We ran r²SCAN on CoLaY in P2₁/m and found that its average net Bader charge per La atom is 0.48 e, its average net Bader charge per Y atom is 1.18 e and its average net Bader charge per Co atom is -1.66 e.

When CrS₆Tl₂U₂ in C2/m is calculated with r2SCAN+rVV10, the average net Bader charge per Tl atom is 0.62 e, the average net Bader charge per Cr atom is 1.39 e, the average net Bader charge per U atom is 2.02 e and the average net Bader charge per S atom is -1.11 e.